At the ωB97X-D3(BJ) level, gaseous PtO(OH) (name: hydroxooxoplatinum) shows a smallest platinum–oxygen internuclear separation (central atom to ligand) of 1.705 angstrom, a maximum centre-to-ligand Pt–O distance of 1.847 angstrom and a θ(O–Pt–O) of 160 degrees.